| compound | case | method | remark | result |
|---|---|---|---|---|
| gaseous ZnEt(CF3)⁺ | doublet, cation of: ethyl(trifluoromethyl)zinc | ωB97X-D3(BJ) | - | length of the shortest bond between central Zn and ligand C 2.047 Å; longest center-to-ligand Zn–C distance 2.139 Å; C–Zn–C interatomic angle 179 degrees |
| gaseous ZnMe(CH2Ph)⁻ | doublet, anion of: (benzyl)(methyl)zinc | ωB97X-D3(BJ) | the ion is at best metastable | length of the shortest bond between central Zn and ligand C 2.024 Å; longest center-to-ligand Zn–C distance 2.080 Å; C–Zn–C interatomic angle 126 degrees |
| gaseous Zn(allyl)Cl⁻ | doublet, anion of: (allyl)chlorozinc | ωB97X-D3(BJ) | - | length of the shortest bond between central Zn and ligand C 2.076 Å; longest center-to-ligand Zn–C distance 3.813 Å; distance between Zn and Cl 2.311 Å; Cl-Zn-allyl angle 105 degrees |
| gaseous ZnEt2(thf)⁺ | doublet, cation of: diethyl(tetrahydrofuran)zinc | ωB97X-D3(BJ) | - | length of the shortest bond between central Zn and ligand C 1.970 Å; longest center-to-ligand Zn–C distance 2.217 Å; distance between Zn and O 1.968 Å; C–Zn–C interatomic angle 111 degrees; narrowest C–Zn–O angle 106 degrees; largest C–Zn–O bond angle 143 degrees |
| gaseous Zn(C5Me5)2 | - | PBE0-D3(BJ) | - | shortest centre–ligand Zn–C bond length 1.982 Å; maximum Zn-C distance between the central atom and its ligands 3.256 Å; q$_{IAO}$ of the central Zn 1.42 e; Q$_{Bader}$ of the central Zn 0.91 e |
| gaseous ZnCpCl⁻ | doublet, rearranged, anion of: chloro(cyclopentadienyl)zinc | ωB97X-D3(BJ) | - | distance between the closest pair of zinc and carbon atoms 2.300 Å; distance between Zn and Cl 2.316 Å |
| gaseous Zn(EtCp)2⁺ | doublet, cation of: bis(ethylcyclopentadienyl)zinc | ωB97X-D3(BJ) | - | length of the shortest bond between central Zn and ligand C 2.045 Å; longest center-to-ligand Zn–C distance 3.454 Å; EtCp-Zn-EtCp angle 154 degrees |
| gaseous Zn(EtCp)⁻ | singlet, in loosely held pieces, anion of: (ethylcyclopentadienyl)zinc | ωB97X-D3(BJ) | - | distance between the closest pair of zinc and carbon atoms 2.775 Å |
| gaseous ZnMe(CH2tBu) | name: methyl(neopentyl)zinc | ωB97X-D3(BJ) | - | length of the shortest bond between central Zn and ligand C 1.945 Å; longest center-to-ligand Zn–C distance 1.955 Å; C–Zn–C interatomic angle 180 degrees |
| gaseous Zn(MeCp)2 | name: bis(methylcyclopentadienyl)zinc | ωB97X-D3(BJ) | - | length of the shortest bond between central Zn and ligand C 1.993 Å; longest center-to-ligand Zn–C distance 3.220 Å; MeCp-Zn-MeCp angle 144 degrees |
| gaseous ZnCpMe⁺ | doublet, rearranged, cation of: (cyclopentadienyl)(methyl)zinc | ωB97X-D3(BJ) | - | distance between the closest pair of zinc and carbon atoms 1.921 Å |
| gaseous ZnMe(nPr) | name: methyl(propyl)zinc | ωB97X-D3(BJ) | - | length of the shortest bond between central Zn and ligand C 1.945 Å; longest center-to-ligand Zn–C distance 1.956 Å; C–Zn–C interatomic angle 180 degrees |
| gaseous ZnEt2(PMe3)⁺ | doublet, cation of: diethyl(trimethylphosphine)zinc | ωB97X-D3(BJ) | - | length of the shortest bond between central Zn and ligand C 1.955 Å; longest center-to-ligand Zn–C distance 2.373 Å; distance between Zn and P 2.351 Å; C–Zn–C interatomic angle 106 degrees; narrowest C–Zn–P angle 98 degrees; largest C–Zn–P bond angle 156 degrees |
| gaseous ZnCpMe | - | PBE0-D3(BJ) | - | shortest centre–ligand Zn–C bond length 1.927 Å; maximum Zn-C distance between the central atom and its ligands 2.261 Å; q$_{IAO}$ of the central Zn 1.37 e; Q$_{Bader}$ of the central Zn 0.88 e |
| gaseous ZnMe(CH2Ph) | - | PBE0-D3(BJ) | - | shortest centre–ligand Zn–C bond length 1.925 Å; maximum Zn-C distance between the central atom and its ligands 1.948 Å; q$_{IAO}$ of the central Zn 1.18 e; Q$_{Bader}$ of the central Zn 0.82 e |
| gaseous ZnMe2(PMe3)⁺ | doublet, cation of: dimethyl(trimethylphosphine)zinc | ωB97X-D3(BJ) | - | length of the shortest bond between central Zn and ligand C 1.942 Å; longest center-to-ligand Zn–C distance 2.374 Å; distance between Zn and P 2.344 Å; C–Zn–C interatomic angle 100 degrees; narrowest C–Zn–P angle 100 degrees; largest C–Zn–P bond angle 160 degrees |
| gaseous ZnMe(CF3) | - | PBE0-D3(BJ) | - | shortest centre–ligand Zn–C bond length 1.913 Å; maximum Zn-C distance between the central atom and its ligands 1.982 Å; q$_{IAO}$ of the central Zn 1.17 e; Q$_{Bader}$ of the central Zn 0.87 e |
| gaseous ZnMe(iPr) | - | PBE0-D3(BJ) | - | shortest centre–ligand Zn–C bond length 1.930 Å; maximum Zn-C distance between the central atom and its ligands 1.952 Å; q$_{IAO}$ of the central Zn 1.15 e; Q$_{Bader}$ of the central Zn 0.80 e |